Computed values

Calculations on a (001) film of SrTe (about 13 Å thick, with Ca for the outermost Sr) with PW91 yield an ionization potential of 4.44 eV.
Calculations on the Li₂N₂Sn (112̄0) surface [P3̄m1] (slab thickness = 9.8 Å) with DFT-r2SCAN yield an ionization potential of 4.50 eV.
Calculations on the AuGaTe₂ (112̄0) surface [R3m] (slab thickness = 4.4 Å) with DFT-PBEsol yield an ionization potential of 5.39 eV.
Calculations on the ordered PbS₀.₂Se₀.₄Te₀.₄ (112̄0) surface [R3m] (slab thickness = 6.6 Å) with DFT-PBEsol yield an ionization potential of 4.58 eV.
Calculations on the (100) surface of SnSiO4 [P-421m] (8.9 Å film) with PW91 yield an ionization potential of 7.68 eV.
Calculations on the (010) surface of Cd2ZnSeTe2 [Imm2] (4.3 Å film) with DFT-PBEsol yield an ionization potential of 5.16 eV.
With DFT-r2SCAN, we obtain for the NNaO₂ (010) surface [Imm2] (slab thickness = 5.4 Å) an ionization potential of 6.71 eV.
With DFT-PBEsol, we obtain for the ordered Mg₀.₂₅Zn₀.₇₅O (010) surface [Amm2] (slab thickness = 7.8 Å) an ionization potential of 5.94 eV.
With optB88-vdW, we obtain for the O₅Ta₂ (110) surface [Cmmm] (slab thickness = 14.9 Å) an ionization potential of 6.65 eV.
With DFT-PBEsol, we obtain for the (11-20) surface of SnSi2Ge3 [P3m1] (6.1 Å film, hydrogen-capped) an ionization potential of 4.42 eV.
With TPSS, we obtain for a (110)-oriented film of MgO (~7 Å thick, outermost Mg replaced by Zn) an ionization potential of 5.62 eV.
With DFT (LDA), we obtain for an ultrathin sheet of 1T-HfS₂ (5 layers thick) an ionization potential of 6.32 eV.
Calculations on the CuPt-ordered GaAs₀.₅Sb₀.₅ (112̄0) surface [R3m] (slab thickness = 8.3 Å) with DFT-PBEsol yield an ionization potential of 4.73 eV.
Calculations on an ultrathin sheet of ordered GaTe₀.₅Se₀.₅ [R3m] (1L) with HSE06@PBE (remark: doubtful) yield an ionization potential of 5.43 eV.
Calculations on the Al₂BP₃ (100) surface [I4̄m2] (slab thickness = 7.2 Å) with HSE06@PBE yield an ionization potential of 5.53 eV.
Calculations on an ultrathin sheet of ordered HfS₁.₅Se₀.₅ with DFT-r2SCAN yield an ionization potential of 6.37 eV.
With DFT-PBEsol, we obtain for a (101̄0)-oriented film of H₆MgSr₂ (slab thickness of about 9 Å, indexed in the ordered cell, H atoms nearest the surface replaced with I) an ionization potential of 5.01 eV.
With RPBE+D3, we obtain for the (0001) surface of β-Si3N4 [P63/m] (7.2 Å film) an ionization potential of 5.37 eV.
With revPBE+D3(BJ), we obtain for the lonsdaleite-type Sn (0001) surface (H-terminated 11.4 Å slab) an ionization potential of 4.28 eV.
Calculations on an ultrathin sheet of alpha-O₂Pt [P3̄m1] (2 layers thick) with PBE+D3(BJ) yield an ionization potential of 6.92 eV.
Calculations on the (100) surface of SnSiGe2 [C2/m] (20.5 Å film, hydrogen-capped) with DFT-HSE06 yield an ionization potential of 4.64 eV.
With DFT-PBE, we obtain for the (110) surface of zinc-blende InSb [F-43m] (9.4 Å film) an ionization potential of 4.58 eV. When it is measured, the ionisation energy is 4.77 eV (single crystal, (110) face, photoelectric threshold).
With DFT-PBE, we obtain for the As₂In₃P (112̄0) surface [P3m1] (slab thickness = 8.6 Å) an ionization potential of 5.01 eV.
With DFT-HSE06, we obtain for the 2H-CSi (101̄0) surface [P6₃mc] (H-terminated 8.0 Å slab) an ionization potential of 5.59 eV.